Calculations on B4N3As [Pmm2] (+0.5% biaxial strain in the (100) plane) with DFT (PBEsol) yield an atomic volume of 8 A^3/atom. With r2SCAN meta-GGA, we obtain for NbWAs2P2 [No. 8] (+3% [001] uniaxial strain) an atomic volume of 17 A^3/atom. With DFT (PBEsol), we obtain for MnPtBi [No. 131] an atomic volume of 22 A^3/atom. With SevenNet-l3i5 (machine-learned potential), we obtain for EuAgO2 [No. 166] an atomic volume of 18 A^3/atom.